Calculated properties

Compound	Space group	Method	Density of states at the Fermi level [per eV per atom]
VTaAm2O6	P2_1/c	r²SCAN+U	0.76
AgNi6Y12	Im-3	r2SCAN	0.92
Pt5TiSb	P4/mmm	r2SCAN	0.73
Al8AuRh2	C2/m	r2SCAN	0.18
PdSc3S	Cmcm	r2SCAN	0.63
Au3Ca4Ge	Pmm2	r2SCAN	0.48
VMnAlB2	Amm2	r2SCAN	0.53
Zn5Ni5La2	Pmmm	r2SCAN	0.58
Ga2ZnAu2La	P-3m1	r2SCAN	0.45
Co3NbTi4	Pmmm	r2SCAN	0.76
V12Rh3Si	Pmmm	r2SCAN	0.72
Pd6FeSc	P4/mmm	r2SCAN	0.58